Formula & Symmetry & System & Functional & Remark & Cleavage energy [J/m²] \\
\hline
1T-TiSe2 & P-3m1 & sheet, 1 layer & PBE+D3(BJ) & - & 0.6 \\
Ge2SSe & Pmc21, No. 26 & nanosheet, 1 layer & optB88-vdW & - & 0.5 \\
CuSnO2 & P4mm, No. 99 & nanosheet, 3 layers & PBE+D3(BJ) & - & 0.4 \\
tetragonal BiOI & P4/nmm, No. 129 & nanosheet, 3 layers & revPBE+D3(BJ) & - & 0.5 \\
TiSSe & P63mc & sheet, 2 layers & optB88-vdW & - & 0.4 \\
alpha-GeSe & Pnma & sheet, 2 layers & DFT (LDA) & doubtful & 0.4 \\
CrSiTe3 & R-3, No. 148 & nanosheet, 2 layers & rev-vdW-DF2 & - & 0.3 \\
In5GaTe3Se3 & Cm & sheet, 1 layer & PET-OMat-S+D3(BJ) (machine-learned potential) & - & 0.3 \\
6R-TaS2 & R3m, No. 160 & nanosheet, 3 layers & PBE+D3(BJ) & - & 0.7 \\
3R-WS2 & - & nanosheet, 2 layers & PBE+D3(BJ) & - & 0.6 \\
CrBr2 & C2/m, No. 12 & nanosheet, 1 layer & PBE+D3(BJ) & not the ground state & 0.2 \\
2H-GaS & - & nanosheet, 1 layer & vdW-DF2 & - & 0.2 \\